Calculated properties

1. RaSr2Bi2 in P-3m1: r2SCAN+rVV10 shifted to the HSE06 gap refractive index in the long-wavelength limit 2.88, electronic contribution to the dielectric constant 8.28, index of refraction at 589 nm 3.98, double refraction at long wavelengths 0.073, optical birefringence at 589 nm 0.680, direct absorption edge (α = 1 μm⁻¹) 1.53 eV
2. Tl3Bi2NpS6 in C2/m: r2SCAN+rVV10 shifted to the HSE06 gap refractive index in the long-wavelength limit 3.07, electronic contribution to the dielectric constant 9.40, index of refraction at 589 nm 3.50, double refraction at long wavelengths 0.014, optical birefringence at 589 nm 0.082, direct absorption edge (α = 1 μm⁻¹) 1.77 eV
3. Ba2BN2Br in R-3m: r2SCAN+rVV10 shifted to the HSE06 gap refractive index in the long-wavelength limit 1.89, electronic contribution to the dielectric constant 3.58, index of refraction at 589 nm 1.94, double refraction at long wavelengths 0.076, optical birefringence at 589 nm 0.087, Abbe number V_d 26
4. BaCaMo2O8 in I-4m2: r2SCAN shifted to the HSE06 gap refractive index in the long-wavelength limit 1.88, electronic contribution to the dielectric constant 3.54, index of refraction at 589 nm 1.92, double refraction at long wavelengths 0.103, optical birefringence at 589 nm 0.110, Abbe number V_d 32